Calculated properties

[TASK on r2SCAN geometries] crystalline BAs (F-43m) containing 3.12 Sn_B impurities per hundred B sites (1.1×10²¹ cm⁻³), periodic dopants in charge state q = 0, undoped lattice parameters from r2SCAN, w/o SOC (remark: not checked against measurements): electron–dopant scattering potential (rms matrix element × cell volume) for states 0.66 Å⁻¹ apart and 0.01 eV from the band edge = 4 eV Å³
[r2SCAN+rVV10] polar orthorhombic (Pca21) HfO2 with Sr on 3.12% of the cation sites and Mo on 3.12% of the cation sites, stress-free, one quasi-random Hf30SrMoO64 cell, uniform polarization reversal with oxygen crossing the cation planes, through Pbcm (remark: not checked against measurements): energy barrier to polarisation reversal, ΔE_b = 154.8 meV per formula unit, relative energy of the reversed state (initial state = 0, dopants not redistributed) = 1.6 meV per formula unit, spontaneous polarization P_s (half the switched charge along c) = 68.3 μC/cm2
[r2SCAN] zinc-blende InP (F-43m), Be on In's site next to P on In's site, charge 0, Cs symmetry, local vibrational mode: the 10th highest of 13 found about its light atoms, in a phonon gap (remark: its lab check passed, but had no case like this; further local modes may be missing): harmonic frequency = 241 cm-1
[rev-vdW-DF2] SiH2CH3 adsorbed on Si-terminated tetragonal MoSi2(112) precovered with 6.5 CH3 per nm², surface cell area 1.24 nm² (remark: the surface itself rearranges; the layer has a lower arrangement that the search missed; may include a further rebuilding of the surface): minimum adsorbate–surface Si–Mo distance = 2.54 Å, nearest-neighbor distance from adsorbate Si to surface Si = 2.74 Å, minimum adsorbate–surface H–Si distance = 1.71 Å, length of the C–H bond in the adsorbed state = 1.10 Å, length of the C–Si bond in the adsorbed state = 1.91 Å, length of the longest Si-H bond within the adsorbed species = 1.63 Å
[LDA] aluminum and molybdenum co-doped Hf0.5Zr0.5O2, monoclinic P21/c polymorph, 12.5% and 6.25% of cation sites respectively, fully relaxed Hf13Zr13Al4Mo2O64 supercell, one special quasi-random structure (remark: not checked against measurements): shortest pseudocubic lattice parameter = 5.021 Å, second-longest pseudocubic lattice parameter = 5.072 Å, largest of the three pseudocubic cell lengths = 5.238 Å
[r2SCAN on r2SCAN+rVV10 geometries] fluorinated w-ZnO(10-10), 11.9 F nm⁻², Cl atom (in Cl3Zr; bonded to Zr, and to 2 Zn of the surface) of reacted ZrCl4 (split into Cl3F2Zr (with F2 from the slab, on O and Zn) and Cl (on Zn)), areal coverage of 0.75 per square nanometer (remark: the surface is metastable, as it has a lower form; other products may be lower): initial-state Bader charge of Cl (no core hole) = -0.62 e, Q_Bader of Cl (final state, incl. core-hole charge) = 0.04 e, Bader electron gain ΔN of the adsorbate in response to core ionization (overestimates the transferred charge) = 0.27
[HSE06] ZnTe (F-43m, cubic), phosphorus substitutional on tellurium next to a tellurium monovacancy, energetically preferred configuration in each charge state (remark: not checked against measurements): formation energy relative to the unstrained crystal at -1.5% hydrostatic volume strain, charge +1, Fermi energy at the valence band edge = 26 meV, formation energy relative to the unstrained crystal at +1.5% hydrostatic volume strain, charge +1, Fermi energy at the valence band edge = -32 meV, E_f(ε) − E_f(0) for charge state q = +1 with E_F at the VBM, biaxial strain ε = -2% in the (001) plane, most favorable orientation = 59 meV, E_f(ε) − E_f(0) for charge state q = +1 with E_F at the VBM, biaxial strain ε = +2% in the (001) plane, most favorable orientation = 22 meV, change in defect formation energy at -1% strain under uniaxial stress along [110] for charge state +1, most favorable orientation, Fermi level at the VBM = 52 meV, change in defect formation energy at +1% strain under uniaxial stress along [110] for charge state +1, most favorable orientation, Fermi level at the VBM = 3 meV
[transition-state theory on RPBE//r2SCAN+rVV10] 2×1-reconstructed clean Ge(001), reaction SnH4(g) → SnH3* + H* (dissociative adsorption; SnH3 goes to the Ge atom and H to the Sn atom) at neighbouring atoms of two dimers in one row (bare Ge and bare Sn), 2.56 nm² surface cell (remark: r2SCAN+rVV10 missed its lab check on barriers; a barrierless path may exist; a lower path may exist; may be too high, as neighbouring dimers tilt alike at a saddle): log10 of the number of barrier crossings per second per free site from the gas at 1 Torr, 300 °C = -6.1, log10 of the number of barrier crossings per second per free site from the gas at 1 Torr, 400 °C = -4.8, log10 of the number of barrier crossings per second per free site from the gas at 1 Torr, 500 °C = -3.8
[LDA] antiparallel bilayer of Sb2Te3 sliding from AbCaB CbAcB to AbCaB AcBaC stacking, stacking sequence read from the bottom up, capital letters denote anions (remark: not checked against measurements): 2D elastic coefficient C11 for an individual layer = 64.8 N/m, 2D elastic coefficient C12 for an individual layer = 17.0 N/m
[HSE06 (relaxed in HSE06)] amorphous indium gallium oxide (1:1 In:Ga) with one O replaced by F, on the O site with neighbors Ga (1.89 Å), Ga (1.92 Å), In (2.16 Å) and Ga (2.20 Å) in the pristine host (remark: a learned potential made the glass; not checked against measurements; one site in one model): Fermi level, counted upwards from the conduction band minimum, at which the ion takes two electrons and parts into a neutral O vacancy and a distant ion (charge +1) = 0.50 eV
[r2SCAN+rVV10] adsorbed SiH2Cl2 on rutile GeO2(110) after fluorination to 5.6 terminal plus 5.6 bridging F per nm², molecular adsorption, coverage 0.93 nm⁻² (remark: at best metastable, as a reacted form is lower in r2SCAN+rVV10): deformation energy of the substrate = 0.00 eV, deformation energy of the adsorbate = 0.00 eV, interaction energy of the strained adsorbate and surface in the distortion/interaction analysis = -0.36 eV, non-local van der Waals contribution to the adsorption energy = -0.25 eV, ΔZPE_ads = 0.02 eV, highest-frequency harmonic mode of the adsorbate = 2289 cm-1
[LAK with a full core hole on r2SCAN geometries] amorphous In-Ga-Zn oxide (In:Ga:Zn = 1:1:2), O atom (of a hydroxyl; neighbours Ga at 1.85 Å (which has 4 O), Zn at 2.20 Å (4 O), In at 2.22 Å (5 O); H at 1.015 Å; 1.01 Å from the defect) at interstitial H (charge +1; as a hydroxyl; nearest metals Ga at 2.5 Å, In at 2.7 Å, Zn at 2.7 Å, Zn at 2.7 Å and Zn at 2.9 Å) (remark: such values missed their lab check; a learned potential made the glass): ΔE_onset (O K-edge XAS, relative to the same atom without the defect) = 2.01 eV, O K-edge XAS spectral centroid relative to that of the same atom in the absence of the defect = 1.35 eV
[ωB97M-V/SMD//B3LYP-D4] aqueous cleavage of the Ge-O bond of GeH(GeH3)2-OH (a cluster model of germanium) by water, associative reaction in pure water with 3 more waters included explicitly (remark: this method missed its lab check): ΔE_elec of the reactant complex vs. separated reactants = -37.6 kJ mol⁻¹, electronic energy of the first transition state (Ge–O bond formation with 2 hydrogen transfers) with respect to the isolated reactants = 59.6 kJ mol⁻¹, electronic energy change on forming the intermediate adduct from the isolated reactants = 59.2 kJ mol⁻¹, electronic energy of the second transition state (Ge–O bond breaking with 2 hydrogen transfers) with respect to the isolated reactants = 60.0 kJ mol⁻¹, electronic energy change from the isolated reactants to the product complex = -37.3 kJ mol⁻¹
[PBEsol] amorphous SiO2 with 4.1 OH per nm², band of the O-C stretch of CH3 bonded to O (mixed with the Si-O stretch of O bonded to C and Si; the higher in wavenumber of 2 such; one mode per cell) at the reacting site after the step O-H* + SiPh(OMe)3 → O-SiPh(OMe)2* + MeOH, 1.5 nm² cell (remark: one small patch, and a learned potential made the glass; the product may have lower forms): bond length averaged over the stretching bonds = 1.423 Å
[r2SCAN] Ru (P63/mmc, hexagonal), Cu on one Ru site paired with F displaced from the center of a second, vacant Ru site, supercell with 96 lattice sites (remark: this method missed its lab check on indium's pairs in Cu and Ag; may include binding to the vacancy beside F): binding energy E_b in the most energetically favorable arrangement identified (positive values indicate attraction) = 0.511 eV
[harmonic transition-state theory on r2SCAN+rVV10//rev-vdW-DF2] reaction Co(iPr-amd)2* → Co(iPr-amd)* + iPr-amd* on Co/Si-terminated CoSi2(110), iPr-amd: N,N'-diisopropylacetamidinate (remark: the same calculation in rev-vdW-DF2 missed its lab check on barriers; the surface itself rearranges; may be bound too weakly, as this method favours another spin; DFT didn't follow the whole path; further bonds break past the saddle): log10 of the forward rate coefficient in s⁻¹ at 200 °C = 9.6, log10 of the forward rate coefficient in s⁻¹ at 300 °C = 10.2, log10 of the forward rate coefficient in s⁻¹ at 400 °C = 10.6, 300 °C reverse rate constant per site at unit coverages, log10(k/s⁻¹) = -19.7, log10 of the reactive sticking probability at 300 °C = 0.0
[r2SCAN+rVV10] polar orthorhombic (Pca21) Hf0.5Zr0.5O2 with Y on 3.12% of the cation sites and P on 3.12% of the cation sites, stress-free, one quasi-random Hf15Zr15YPO64 cell, uniform polarization reversal through the tetragonal structure (remark: not checked against measurements; probably an upper bound): energy barrier to polarisation reversal, ΔE_b = 29.8 meV per formula unit
[HSE06] monoclinic ZrO2 (P21/c), Ag on Zr's site, charge -2, spin 1/2, about C1 symmetry, nucleus: Zr with 7 O at 1.99 to 2.28 Å, 3.71 Å from the atom with the most spin (remark: not checked against measurements): C_Q(⁹¹Zr) = -24.4 MHz, asymmetry parameter η = 0.78
[B3LYP-D4/C-PCM] second transition state in the aqueous oxidation of the Si-C bond of Si(OH)F2-CH2SiH3 (a cluster model of SiC or SiCO) by H2SO5, 3 further explicit waters, etchant at 1 mol/L, its parts already together, multistep oxidation; at this point: C-O forms, Si-C breaks, O-O breaks and H transfer: Si–C distance to the leaving group = 1.954 Å, magnitude of the imaginary vibrational frequency = 513 cm-1
[r2SCAN] amorphous mixed oxide of indium, gallium and zinc in the atomic proportions 1:2:1, Ga atom (bonded to 5 O; 3.07 Å from the defect) at interstitial H (charge +1; as a hydroxyl; nearest metals Zn at 2.2 Å, Zn at 2.6 Å, Ga at 2.7 Å, Ga at 2.8 Å and In at 2.9 Å) (remark: such values missed their lab check; a learned potential made the glass): C_Q(⁷¹Ga) = 17.8 MHz, electric field gradient asymmetry parameter = 0.33
[r2SCAN] Ru2Al3 (I4/mmm, tetragonal), W impurity, chemical-potential range limited by precipitation of the pure elements or by vacancies forming spontaneously, without other compounds as competing phases (remark: this method missed its lab check; this route is in doubt): Q (V_Ru mechanism, equilibrium, Ru-rich, from the most stable site) = 8.54 eV, equilibrium activation energy for diffusion by the Ru vacancy mechanism, relative to its most stable site (Al-rich limit) = 3.76 eV
[HSE06 ΔSCF] all-amorphous HfO2-on-InGaZn4O7 stack, Hf atom (bonded to 7 O at 1.96 to 2.43 Å; 1.9 Å from the defect's centre; 4.8 Å into the amorphous HfO2 from the interface) at an O vacancy (charge +2; 3.7 Å into the amorphous HfO2 from the interface) in a stack (remark: atoms' shifts narrowly missed their lab check; one small model of the interface; includes a wider rearrangement of the stack; atoms move off their sites; the defect has rebonded away from its first site; the frozen core made Hf's shifts 21% too large in test molecules): Hf 4f core-level shift with respect to the mean binding energy in the interior of a-HfO2 without the defect = 0.58 eV
[r2SCAN molecular dynamics] β-Si3N4(0001) with 6.0 NH2/nm² and 6.0 NH/nm², then 5.3 HCl/nm² added, one impact of a neutral 25 eV Ar atom, θ = 0°, aim point 0.1 Å from the topmost Si atom, impact parameters 1.22 Å to H at 4.1 Å above the top and 0.33 Å to H at 3.1 Å above the top, T = 0 K, depth positive below the host's topmost atom and negative above (remark: one trajectory, not a mean): projectile depth in the 35.6 fs snapshot = -3.60 Å, projectile depth in the 45.7 fs snapshot = -3.03 Å, projectile depth in the 82.1 fs snapshot = -1.31 Å, projectile depth in the 158.3 fs snapshot = -0.82 Å, projectile depth in the 228.5 fs snapshot = -3.17 Å, projectile depth in the 271.9 fs snapshot = -4.86 Å
[HSE06] In_Si defect near the interface between amorphous SiO2 and the amorphous InGaZnO4 beneath it, site in the amorphous SiO2 film, 0.3 Å off interface 2, CN = 4 (O) (remark: one site in one model; shallow levels aren't counted): thermodynamically stable charge state with E_F at the valence band maximum of amorphous InGaZnO4 = 1 e, equilibrium defect charge in the n-type limit, E_F = E_C of amorphous InGaZnO4 = -1 e
[harmonic transition-state theory on rev-vdW-DF2] reaction Si2H6* → 2 SiH3* on Co/Si-terminated CoSi(100) precovered with 3.2 Me-amd per nm², 1.56 nm² cell, Me-amd: N,N'-dimethylacetamidinate (remark: this method missed its lab check on clean surfaces' barriers; it may split as it lands; the layer has a lower arrangement that the search missed; the saddle has no imaginary mode on a rigid slab): log10 of the forward rate coefficient in s⁻¹ at 200 °C = 9.4, log10 of the forward rate coefficient in s⁻¹ at 300 °C = 10.0, log10 of the forward rate coefficient in s⁻¹ at 400 °C = 10.4
[HSE06 ΔSCF on r2SCAN geometries] amorphous In-Ga-Zn oxide (In:Ga:Zn = 3:2:1), Ga atom (with a share of the trapped electrons; neighbours O at 1.88, 1.90 and 1.94 Å; H at 1.96 Å; nearest metal In at 2.74 Å; 1.61 Å from the defect) at an O vacancy holding one H (charge -1; as H on metal; the missing O was bonded to 2 In and 2 Ga; nearest metals Ga at 1.6 Å, In at 2.1 Å, Ga at 2.2 Å, In at 2.8 Å and Zn at 3.4 Å) (remark: not checked against measurements; a learned potential made the glass; it may ionize in a larger cell; metals trap two of the electrons, and in HSE06 such forms are almost never as stable as charge +1; without the cell's charged background, about 0.2 eV higher per unit of positive charge): Ga 2p core-level binding energy shift relative to the Ga average in the defect-free film = -0.45 eV
[PBEsol ΔSCF on r2SCAN+rVV10 geometries] O-covered Mo(110) (0.50 ML, threefold sites, 2×1), C atom (bonded to 3 H and N; one of 6 alike) of intact adsorbed ZrCp(NMe2)3, areal coverage of 0.89 per square nanometer (remark: not checked against measurements; at best metastable, as a reacted form is lower): C 1s XPS chemical shift vs. C bonded to 3 H and N in gas-phase CpZr[N(CH3)2]3 (adsorbate-free surface work function added) = -0.46 eV
[HISS] an O vacancy near the interface of amorphous Al2O3 on monolayer WSe2, 2.1 Å into the amorphous Al2O3 from interface 1, at a site bonded to 3 Al, Fermi level at the VBM of monolayer WSe2, against O2 molecules (remark: one site in one model; not checked against measurements): defect formation energy in charge state +1 = 4.72 eV, defect formation energy in charge state 0 = 6.20 eV
[r2SCAN] a-InZnO (In:Zn = 5:1), In atom (with a share of the trapped electrons; neighbours O at 2.09, 2.11 and 2.15 Å; nearest metal In at 2.78 Å; 4.36 Å from the defect) at interstitial H (charge -1; as a hydroxyl; nearest metals Zn at 2.2 Å, In at 2.3 Å, In at 2.6 Å, In at 2.8 Å and In at 3.4 Å) (remark: a learned potential made the glass; it may ionize in a larger cell; metals trap two of the electrons, and in HSE06 such forms are almost never as stable as charge +1): additional s electron count in the atom's sphere compared with its defect-free value = 0.17
[ωB97M-V/SMD//B3LYP-D4] intermediate in the aqueous cleavage of the Si-Si bond of SiHF2-SiH3 (a cluster model of silicon) by water (helped by H3PO4), 3 further explicit waters, etchant at 1 mol/L, associative path; at this point: adduct: bond order (Wiberg) of the Si–Si linkage to the departing fragment = 0.92, intrinsic atomic orbital partial charge on the central silicon atom = 1.31 e, net atomic charge of the leaving Si from IAO population analysis = 0.28 e, new-bond Si–O Wiberg index = 0.65
[r2SCAN] MgO (Fm-3m, cubic), gallium substitutional on magnesium next to a nitrogen substitutional on oxygen, energetically preferred configuration in each charge state (remark: the pair may not be bound; the supercell may bias an open shell's anisotropy; not checked against measurements): minimum eigenvalue of the elastic dipole tensor P(q = +2), electron chemical potential at the VBM (positive for a defect that expands the host) = 4.2 eV, P_2 (principal elastic dipole components ordered P_1 ≤ P_2 ≤ P_3, positive = expansive), q = +2, E_F = E_VBM = 6.0 eV, P_1 in the +2 charge state for E_F = E_v (elastic dipole principal values ordered P_1 ≥ P_2 ≥ P_3, positive for dilatation of the crystal) = 6.0 eV
[r2SCAN on r2SCAN+rVV10 geometries] aminated monoclinic HfO2(001), with 3.8 bridging NH2 and 3.8 bridging OH per nm², O atom (in C7H5CoO2; bonded to C, and to 2 Hf of the surface) of reacted CoCp(CO)2 (turned into C7H7CoNO2 (with NH2 from the slab, on Hf)), coverage 0.95 per nm² (remark: the surface is metastable, as it has a lower form; other products may be lower): initial-state Bader charge of O (no core hole) = -1.29 e